Computed values

ZrCdTl$_6$ (space group P4/mmm)
functional: r2SCAN meta-GGA
ΔH$_f$: 0.06 eV/atom

Mg$_2$B$_2$O$_5$ (space group P$\bar{1}$)
functional: r2SCAN meta-GGA
ΔH$_f$: -2.85 eV/atom

Pb2ZrTiO6 (space group I4mm)
functional: HSE06 hybrid DFT
ΔH$_f$: -2.44 eV/atom

ordered In$_{0.25}$Ga$_{0.75}$O$_2$H (space group Pm)
functional: r2SCAN meta-GGA
ΔH$_f$: -1.66 eV/atom

Nb$_2$V$_2$O$_5$ (space group C2/m)
functional: r2SCAN+U
ΔH$_f$: -2.38 eV/atom

CsRbZn$_2$MnTe$_4$ (space group Ima2)
functional: r2SCAN+rVV10
ΔH$_f$: -0.85 eV/atom

TaNb$_6$Al (space group Pmm2)
functional: r2SCAN meta-GGA
ΔH$_f$: -0.11 eV/atom

MnPdO$_4$ (space group P2$_1$/c)
functional: r2SCAN+U
ΔH$_f$: -1.17 eV/atom

AuVO$_3$ (space group Pm$\bar{3}$m)
functional: r2SCAN meta-GGA
ΔH$_f$: -1.29 eV/atom

RbZnBrCl$_2$ (space group Pnma)
functional: r2SCAN meta-GGA
ΔH$_f$: -1.63 eV/atom

ScNb4C4N (space group I4/mmm)
functional: DFT (PBEsol)
ΔH$_f$: -0.89 eV/atom

Sc$_2$ZrTe$_3$ (space group R$\bar{3}$m)
functional: r2SCAN+rVV10
ΔH$_f$: -1.19 eV/atom